GaAs(001) covered by ZrRu by r²SCAN -> interface energy 0.82 J/m²
RhSn2 on 4H-SiC(0001) by r²SCAN -> interface energy 1.35 J/m²
3C-SiC(110) covered by Rh by r²SCAN -> interface energy 0.76 J/m²
ZnO(0001) covered by Pd by r²SCAN -> interface energy 1.37 J/m²
TaRu on ZnO(10-10) by r²SCAN -> interface energy -0.05 J/m²
Si(110) covered by NiSi2, with segregated Ge by r²SCAN -> interface energy 0.89 J/m²
diamond(001) covered by Ag3Sn by r²SCAN -> interface energy 4.46 J/m²
diamond(001) covered by VRh by r²SCAN -> interface energy 3.46 J/m²